{"formula": "Pd5ZnAl6", "sg": "P2/m", "xc": "DFT-r2SCAN", "colour parameter L*": 75, "CIE 1976 a* coordinate": -2, "CIELAB b*": -1, "chroma (C*_ab)": 2}
{"formula": "hafnium niobium aluminum antimonide (Hf10NbAlSb4)", "sg": "I422", "xc": "DFT-r2SCAN", "colour parameter L*": 76, "CIE 1976 a* coordinate": 1, "CIELAB b*": 3, "chroma (C*_ab)": 3}
{"formula": "Ni2IrPt intermetallic", "sg": "R-3m", "xc": "DFT-r2SCAN", "colour parameter L*": 88, "CIE 1976 a* coordinate": 0.00, "CIELAB b*": 5, "chroma (C*_ab)": 5}
{"formula": "LaPd4Sn12 intermetallic", "sg": "Im-3", "xc": "DFT-r2SCAN", "colour parameter L*": 85, "CIE 1976 a* coordinate": -2, "CIELAB b*": 1, "chroma (C*_ab)": 2}